Calculated properties

With r²SCAN, we obtain for Ti₃Mn₂In [No. 123] a shear modulus of 74.0 GPa, a Young's modulus of 191 GPa, a Poisson ratio of 0.29, a density of 6.79 g/cm³, a hydrostatic bulk modulus of 151 GPa and a universal anisotropy index of 0.36.